Calculated properties

According to SevenNet-0 (machine-learned potential), U₂MoWN₈ (I4/mmm) (remark: doubtful: the cell and its end members may not have kept one structure) has an enthalpy of mixing ΔH_mix from the P4/mmm end members UWN₄ and UMoN₄ of -1.438 meV per atom.